Computed values

Si, Ga_Si–Ni_i complex, q = 0, S = 1/2, approximate Cs symmetry by PBEsol on HSE06 geometries -> net spin magnetization summed over all Ga sites 0.08 electrons, net spin magnetization summed over all Ni sites 0.15 electrons, net spin magnetization summed over all Si sites 0.77 electrons
GaN, Li_Ga–v_N complex, q = 0, S = 1/2, approximate Cs symmetry by r2SCAN on HSE06 geometries (remark: this charge is never the stable one) -> net spin magnetization summed over all Ga sites 0.59 electrons, net spin magnetization summed over all Li sites 0.05 electrons, net spin magnetization summed over all N sites 0.36 electrons
monoclinic ZrO2 (P21/c), Ga on Zr's site next to Ta on Zr's site, charge -1, spin 1/2, about C1 symmetry by r2SCAN on HSE06 geometries -> net spin magnetization summed over all Ga sites 0.00 electrons, net spin magnetization summed over all O sites 0.25 electrons, net spin magnetization summed over all Ta sites 0.55 electrons, net spin magnetization summed over all Zr sites 0.19 electrons
InGaZnO4 (P2/m), Li on Zn's site next to Mg on Zn's site, Ga and Zn ordered in rows, charge +1, spin 1, about Cs symmetry by PBEsol on HSE06 geometries -> net spin magnetization summed over all Ga sites -0.02 electrons, net spin magnetization summed over all In sites 0.00 electrons, net spin magnetization summed over all Li sites -0.01 electrons, net spin magnetization summed over all Mg sites 0.00 electrons, net spin magnetization summed over all O sites 1.94 electrons, net spin magnetization summed over all Zn sites 0.09 electrons
zinc-blende GaP (F-43m), O on P's site next to Si on Ga's site, charge +1, spin 1/2, about Cs symmetry by HSE06 (remark: this charge is never the stable one) -> net spin magnetization summed over all Ga sites 0.63 electrons, net spin magnetization summed over all O sites 0.09 electrons, net spin magnetization summed over all P sites 0.26 electrons, net spin magnetization summed over all Si sites 0.02 electrons
β-Ga2O3 (C2/m), Zn on Ga's site next to interstitial Li, charge +2, spin 1, on the Ga site with 4 O at a mean 1.84 Å, about Cs symmetry by PBEsol on HSE06 geometries -> net spin magnetization summed over all Ga sites -0.03 electrons, net spin magnetization summed over all Li sites 0.00 electrons, net spin magnetization summed over all O sites 2.03 electrons, net spin magnetization summed over all Zn sites 0.00 electrons
Ge, Ga_Ge–N_Ge complex, experimental lattice constants, -1 charge state, S = 1/2, approximate C_3v symmetry by DD-PBE0 on HSE06 geometries (remark: the cell is far too small for this state; sensitive to the k-mesh) -> net spin magnetization summed over all Ga sites 0.02 electrons, net spin magnetization summed over all Ge sites 0.92 electrons, net spin magnetization summed over all N sites 0.06 electrons